{"compound": "Sc at the Mo Σ3 (111) symmetric tilt GB with [1-10] tilt axis (bcc)", "system": "one solute atom per 0.69 nm²", "method": "RPBE", "remark": "the same calculation in r2SCAN missed its lab check", "impurity segregation energy from substitutional solution in bulk molybdenum, energetically most favourable site (negative if bound) [eV]": -0.41}